Relaxed structures from a DFT study of O on N's site next to interstitial F in GaN (P63mc)

They can include metastable forms, forms that only their symmetry keeps from distorting, and reference structures, such as a clean host or a free molecule. Many lattices were held, and may come from another functional. Learned potentials proposed many of the starting structures, and made any amorphous part.

A supercell with the defect (1 F, 78 Ga, 77 N and 1 O atoms), relaxed in r2SCAN:
157
Lattice="11.1438 -2.7574 5.1846 -1.592 -8.2721 10.3692 6.3679 -5.5148 -10.3692" pbc="T T T"
N 7.956 -6.436 -8.421
Ga 6.355 -7.359 -7.802
N 6.341 -7.373 -5.86
N 9.563 -7.358 -5.847
N 12.741 -7.345 -5.812
N 4.78 -4.598 -5.823
Ga 7.945 -6.47 -5.259
Ga 6.359 -9.201 -5.191
Ga 9.548 -9.182 -5.171
Ga 4.771 -6.44 -5.193
Ga 11.143 -6.43 -5.182
N 7.902 -6.5 -3.34
N 6.357 -9.208 -3.236
N 9.548 -9.185 -3.224
N 12.736 -9.194 -3.23
N 15.912 -9.188 -3.241
N 4.761 -6.436 -3.238
N 11.163 -6.444 -3.247
N 3.193 -3.678 -3.228
N 6.381 -3.684 -3.22
Ga 8.012 -4.626 -2.843
Ga 4.77 -10.12 -2.597
Ga 7.962 -10.106 -2.591
Ga 11.139 -10.103 -2.591
Ga 14.324 -10.11 -2.594
Ga 6.35 -7.365 -2.622
Ga 12.738 -7.352 -2.598
Ga 15.921 -7.352 -2.595
Ga 9.54 -7.327 -2.573
Ga 4.78 -4.605 -2.589
F 9.341 -5.391 -1.706
N 6.381 -7.327 -0.658
N 6.363 -12.866 -0.635
N 4.778 -10.103 -0.643
N 7.954 -10.119 -0.638
N 11.156 -10.131 -0.639
N 14.325 -10.116 -0.641
N 3.19 -7.351 -0.639
N 9.562 -7.44 -0.581
N 12.743 -7.356 -0.64
N 4.762 -4.593 -0.635
N 11.229 -4.559 -0.579
N 3.184 -1.84 -0.631
O 7.824 -4.519 -0.349
Ga 7.953 -11.95 -0.002
Ga 11.153 -11.96 -0.003
Ga 14.326 -11.954 -0.001
Ga 4.774 -11.943 0
Ga 3.185 -9.189 0.002
Ga 6.372 -9.182 -0.012
Ga 9.563 -9.242 0.024
Ga 12.735 -9.195 -0.002
Ga 7.98 -6.473 0.023
Ga 4.778 -6.431 0.004
Ga 11.15 -6.437 0.002
Ga 14.33 -6.433 0.001
Ga 3.161 -3.68 0.001
Ga 1.587 -0.918 -0.004
Ga 6.25 -3.611 0.088
N 9.551 -14.703 1.946
N 11.15 -11.953 1.948
N 6.363 -9.181 1.94
N 14.325 -11.952 1.952
N 4.775 -11.944 1.951
N 7.959 -11.946 1.95
N 3.184 -9.189 1.954
N 9.559 -9.206 1.97
N 12.733 -9.195 1.953
N 1.594 -6.434 1.957
N 4.775 -6.429 1.956
N 7.961 -6.435 1.964
N 11.149 -6.435 1.96
N 3.175 -3.681 1.95
N 6.332 -3.659 2.011
N 9.552 -3.682 1.965
Ga 6.366 -12.867 2.578
Ga 9.557 -12.866 2.58
Ga 12.737 -12.871 2.594
Ga 4.777 -10.105 2.586
Ga 7.956 -10.1 2.576
Ga 11.148 -10.119 2.601
Ga 14.321 -10.114 2.591
Ga 3.183 -7.353 2.596
Ga 9.559 -7.36 2.592
Ga 12.739 -7.357 2.589
Ga 6.364 -7.35 2.598
Ga 1.585 -4.596 2.593
Ga 4.752 -4.598 2.622
Ga 7.946 -4.591 2.588
Ga 11.155 -4.597 2.594
Ga 3.186 -1.841 2.578
Ga 6.362 -1.819 2.618
N 14.328 -15.62 4.548
N 6.371 -12.87 4.533
N 9.566 -12.869 4.523
N 12.74 -12.866 4.547
N 4.787 -10.109 4.543
N 7.961 -10.081 4.515
N 3.188 -7.351 4.55
N 9.55 -7.35 4.543
N 12.729 -7.359 4.542
N 6.365 -7.347 4.548
N 1.593 -4.588 4.545
N 7.955 -4.593 4.542
N 11.142 -4.596 4.547
N 1.619 -10.109 4.553
N 11.149 -10.115 4.552
N 4.768 -4.595 4.565
Ga 7.983 -11.921 5.112
Ga 12.738 -14.701 5.194
Ga 11.145 -11.953 5.195
Ga 4.776 -11.947 5.164
Ga 3.201 -9.189 5.189
Ga 6.374 -9.185 5.181
Ga 9.557 -9.188 5.18
Ga 12.737 -9.195 5.19
Ga 1.598 -6.423 5.187
Ga 4.775 -6.431 5.195
Ga 7.96 -6.43 5.182
Ga 11.139 -6.436 5.178
Ga 6.365 -3.672 5.187
Ga 9.547 -3.675 5.178
N 7.988 -11.868 7.03
N 12.743 -14.702 7.144
N 11.144 -11.951 7.145
N 3.195 -9.197 7.144
N 6.363 -9.18 7.134
N 9.561 -9.18 7.134
N 1.594 -6.433 7.14
N 4.774 -6.431 7.144
N 7.959 -6.433 7.135
N 11.141 -6.439 7.127
Ga 9.527 -12.868 7.797
Ga 12.734 -12.864 7.785
Ga 1.603 -10.113 7.787
Ga 4.788 -10.11 7.783
Ga 7.962 -10.092 7.75
Ga 11.145 -10.115 7.78
Ga 3.185 -7.352 7.776
Ga 9.551 -7.35 7.773
Ga 0.003 -7.347 7.783
Ga 6.367 -7.346 7.776
N 4.768 -10.103 9.735
N 7.947 -10.14 9.714
N 11.156 -10.1 9.734
N 6.373 -7.368 9.728
N 9.543 -7.367 9.727
N 3.181 -7.348 9.729
Ga 8.004 -11.952 10.393
Ga 11.196 -11.929 10.401
Ga 3.174 -9.176 10.368
Ga 6.37 -9.201 10.372
Ga 9.55 -9.205 10.363
N 6.367 -9.197 12.323
N 9.547 -9.202 12.318
N 11.163 -11.942 12.351
Ga 7.958 -10.112 12.968

A supercell with the defect (1 F, 36 Ga, 35 N and 1 O atoms), relaxed in r2SCAN:
73
Lattice="-7.9599 2.7574 5.1846 7.9599 -2.7574 5.1846 4.7759 8.2721 5.1846" pbc="T T T"
N 0 1.851 1.958
Ga -1.575 0.92 2.611
Ga 1.597 0.938 2.565
N 1.583 0.883 4.527
N 0.007 3.649 4.546
N -3.189 3.672 4.549
N 3.154 3.653 4.513
N 6.394 -1.828 4.566
N -1.601 0.926 4.56
N 4.786 0.929 4.554
Ga 4.756 4.562 5.11
Ga 4.824 -0.896 5.223
Ga -3.202 1.847 5.196
Ga 0.004 1.82 5.187
Ga 3.181 1.823 5.174
Ga 6.374 1.848 5.193
Ga -1.584 4.541 5.215
Ga 1.584 4.584 5.185
Ga 3.181 7.357 5.167
N 4.717 4.534 7.03
N 6.395 7.434 7.03
N -3.193 1.84 7.147
N -0.005 1.833 7.136
N 3.181 1.823 7.124
N 6.367 1.847 7.143
N -4.766 4.607 7.124
N 1.576 4.59 7.137
N 7.971 4.585 7.12
N 0.013 7.347 7.141
N 4.801 -0.916 7.167
N -1.593 4.573 7.159
N 3.198 7.348 7.152
Ga 4.826 6.407 7.529
Ga 3.167 3.666 7.747
Ga -1.603 0.942 7.804
Ga 1.591 0.925 7.761
Ga 4.784 0.927 7.784
Ga 7.954 0.93 7.779
Ga -3.19 3.673 7.788
Ga -0.003 3.668 7.789
Ga 6.35 3.702 7.796
Ga 9.531 3.673 7.793
Ga -4.785 6.434 7.76
Ga -1.578 6.421 7.763
Ga 1.6 6.425 7.781
Ga 7.932 6.433 7.797
Ga 0.02 9.185 7.769
F 6.157 5.638 8.666
N 1.605 0.956 9.698
N 0.008 3.682 9.738
N 3.201 3.707 9.71
N 9.552 3.667 9.743
N -1.589 6.428 9.707
N 1.582 6.438 9.729
N -3.183 9.192 9.719
N 0.009 9.186 9.713
N 6.379 3.586 9.789
N 8.048 6.466 9.79
O 4.64 6.512 10.02
Ga -1.571 10.141 10.296
Ga 0.019 1.848 10.377
Ga 3.195 1.853 10.358
Ga 1.595 4.604 10.369
Ga 4.797 4.559 10.389
Ga 7.962 4.591 10.373
Ga 6.413 7.346 10.391
Ga -0.021 7.353 10.368
Ga 3.064 7.418 10.459
N 1.591 4.599 12.317
N 4.781 4.596 12.33
N 6.373 7.347 12.332
N 3.155 7.373 12.382
Ga 4.766 6.442 12.946

A supercell with the defect (1 F, 36 Ga, 35 N and 1 O atoms), relaxed in HSE06:
73
Lattice="-7.9599 2.7574 5.1846 7.9599 -2.7574 5.1846 4.7759 8.2721 5.1846" pbc="T T T"
N 0.003 1.847 1.959
Ga -1.57 0.914 2.608
Ga 1.598 0.929 2.561
N 1.581 0.874 4.527
N 3.146 3.646 4.511
N -3.187 3.673 4.546
N 0.006 3.65 4.546
N 6.391 -1.823 4.569
N -1.598 0.92 4.561
N 4.786 0.927 4.551
Ga 4.759 4.545 5.079
Ga 3.174 7.359 5.147
Ga 4.813 -0.902 5.216
Ga -3.196 1.848 5.196
Ga 0.004 1.819 5.184
Ga 3.179 1.819 5.171
Ga 6.375 1.843 5.194
Ga -1.584 4.552 5.205
Ga 1.583 4.581 5.186
N 4.725 4.517 6.997
N 6.413 7.434 6.997
N -3.194 1.844 7.148
N -0.004 1.832 7.134
N 3.185 1.825 7.122
N 6.369 1.845 7.145
N -4.769 4.605 7.122
N 1.582 4.59 7.14
N 7.954 4.593 7.132
N 0.019 7.345 7.141
N 3.208 7.342 7.144
N 4.805 -0.921 7.162
N -1.589 4.573 7.152
Ga 4.844 6.396 7.394
Ga 3.177 3.668 7.743
Ga -1.606 0.949 7.808
Ga 1.595 0.931 7.761
Ga 4.785 0.922 7.779
Ga 7.956 0.927 7.778
Ga -3.188 3.677 7.782
Ga 0 3.667 7.785
Ga 6.342 3.703 7.793
Ga 9.518 3.675 7.799
Ga -4.79 6.429 7.76
Ga -1.57 6.416 7.765
Ga 1.607 6.424 7.782
Ga 7.927 6.438 7.794
Ga 0.028 9.182 7.771
F 6.039 5.708 8.687
N 1.606 0.965 9.696
N 0.01 3.682 9.736
N 3.208 3.713 9.71
N 9.546 3.663 9.747
N -1.578 6.42 9.705
N 1.587 6.441 9.735
N -3.181 9.19 9.719
N 0.021 9.181 9.712
N 6.374 3.605 9.78
N 8.029 6.46 9.782
O 4.651 6.505 10.221
Ga -1.556 10.147 10.265
Ga 0.018 1.849 10.377
Ga 3.198 1.857 10.355
Ga 1.598 4.604 10.366
Ga 4.796 4.566 10.411
Ga 7.959 4.591 10.373
Ga 6.406 7.344 10.411
Ga -0.019 7.353 10.372
Ga 3.064 7.42 10.48
N 1.589 4.602 12.316
N 4.783 4.579 12.355
N 3.134 7.383 12.409
N 6.388 7.353 12.356
Ga 4.762 6.443 12.927

A supercell with the defect (1 F, 36 Ga, 35 N and 1 O atoms), relaxed in PBEsol:
73
Lattice="-7.9599 2.7574 5.1846 7.9599 -2.7574 5.1846 4.7759 8.2721 5.1846" pbc="T T T"
N 0 1.85 1.958
Ga -1.575 0.921 2.611
Ga 1.597 0.937 2.566
N 1.583 0.885 4.527
N 0.007 3.65 4.546
N -3.189 3.673 4.548
N 3.154 3.654 4.513
N 6.394 -1.827 4.566
N -1.602 0.927 4.56
N 4.786 0.929 4.553
Ga 4.756 4.561 5.111
Ga 4.824 -0.897 5.224
Ga -3.202 1.847 5.195
Ga 0.003 1.82 5.187
Ga 3.182 1.824 5.174
Ga 6.373 1.847 5.192
Ga -1.584 4.54 5.215
Ga 1.583 4.584 5.185
Ga 3.18 7.356 5.166
N 4.719 4.535 7.031
N 6.396 7.432 7.03
N -3.19 1.842 7.146
N -0.004 1.833 7.136
N 3.182 1.824 7.124
N 6.368 1.844 7.141
N -4.766 4.607 7.125
N 1.577 4.591 7.137
N 7.971 4.585 7.121
N 0.012 7.348 7.14
N 4.8 -0.916 7.167
N -1.593 4.574 7.159
N 3.195 7.349 7.15
Ga 4.824 6.409 7.527
Ga 3.169 3.667 7.747
Ga -1.602 0.943 7.805
Ga 1.592 0.926 7.762
Ga 4.784 0.926 7.783
Ga 7.955 0.929 7.779
Ga -3.189 3.674 7.787
Ga -0.002 3.668 7.788
Ga 6.352 3.699 7.793
Ga 9.531 3.673 7.794
Ga -4.785 6.434 7.76
Ga -1.578 6.422 7.764
Ga 1.599 6.426 7.78
Ga 7.937 6.434 7.795
Ga 0.02 9.185 7.77
F 6.156 5.639 8.677
N 1.605 0.956 9.699
N 0.008 3.682 9.737
N 3.2 3.706 9.71
N 9.551 3.666 9.743
N -1.589 6.428 9.707
N 1.58 6.438 9.728
N -3.183 9.192 9.718
N 0.009 9.185 9.713
N 6.379 3.585 9.786
N 8.049 6.467 9.788
O 4.636 6.515 10.019
Ga -1.572 10.14 10.296
Ga 0.019 1.847 10.377
Ga 3.195 1.852 10.359
Ga 1.595 4.604 10.369
Ga 4.796 4.556 10.39
Ga 7.96 4.591 10.373
Ga 6.415 7.349 10.392
Ga -0.021 7.353 10.369
Ga 3.06 7.42 10.461
N 1.59 4.599 12.317
N 4.78 4.595 12.331
N 6.374 7.347 12.333
N 3.154 7.374 12.384
Ga 4.766 6.442 12.945

A supercell with the defect (1 F, 36 Ga, 35 N and 1 O atoms), relaxed in RPBE:
73
Lattice="-7.9599 2.7574 5.1846 7.9599 -2.7574 5.1846 4.7759 8.2721 5.1846" pbc="T T T"
N 0 1.851 1.958
Ga -1.577 0.923 2.611
Ga 1.598 0.939 2.567
N 1.586 0.886 4.526
N 0.01 3.644 4.546
N -3.191 3.673 4.548
N 3.158 3.657 4.515
N 6.4 -1.829 4.565
N -1.605 0.933 4.559
N 4.787 0.931 4.554
Ga 4.755 4.571 5.126
Ga 4.837 -0.891 5.229
Ga -3.207 1.849 5.192
Ga 0.005 1.817 5.188
Ga 3.183 1.826 5.174
Ga 6.374 1.851 5.189
Ga -1.582 4.527 5.221
Ga 1.584 4.584 5.183
Ga 3.182 7.356 5.173
N 4.718 4.546 7.05
N 6.386 7.427 7.049
N -3.187 1.842 7.143
N -0.003 1.832 7.136
N 3.181 1.823 7.124
N 6.369 1.842 7.138
N -4.765 4.609 7.125
N 1.575 4.591 7.135
N 7.977 4.582 7.115
N 0.008 7.349 7.139
N 4.798 -0.912 7.171
N -1.593 4.572 7.165
N 3.187 7.355 7.152
Ga 4.806 6.419 7.598
Ga 3.166 3.666 7.748
Ga -1.6 0.941 7.804
Ga 1.591 0.922 7.76
Ga 4.783 0.929 7.785
Ga 7.956 0.929 7.779
Ga -3.19 3.673 7.79
Ga -0.001 3.667 7.79
Ga 6.355 3.69 7.792
Ga 9.534 3.672 7.792
Ga -4.782 6.437 7.76
Ga -1.582 6.424 7.761
Ga 1.593 6.426 7.776
Ga 7.946 6.435 7.793
Ga 0.016 9.187 7.767
F 6.198 5.615 8.697
N 1.606 0.95 9.7
N 0.009 3.682 9.738
N 3.197 3.705 9.709
N 9.554 3.667 9.742
N -1.597 6.432 9.707
N 1.572 6.437 9.724
N -3.185 9.193 9.717
N 0.002 9.187 9.713
N 6.384 3.565 9.791
N 8.069 6.471 9.792
O 4.615 6.527 9.935
Ga -1.58 10.136 10.312
Ga 0.023 1.846 10.377
Ga 3.194 1.852 10.359
Ga 4.8 4.548 10.377
Ga 1.595 4.605 10.369
Ga 7.962 4.591 10.37
Ga 6.426 7.348 10.379
Ga -0.026 7.354 10.366
Ga 3.047 7.426 10.453
N 1.592 4.598 12.317
N 4.78 4.602 12.317
N 6.368 7.344 12.319
N 3.159 7.372 12.374
Ga 4.766 6.442 12.948
